Simulation summary

Q: What does N12 give for Ba2AlVO6 [Fm-3m] (remark: without LO-TO splitting)?
A: The maximum zone-center phonon frequency (no LO-TO splitting) is 708 1/cm.

Q: What does PET-OMat-S (machine-learned potential) give for TiTaSi [P4/nmm] (remark: without LO-TO splitting)?
A: The maximum zone-center phonon frequency (no LO-TO splitting) is 368 1/cm.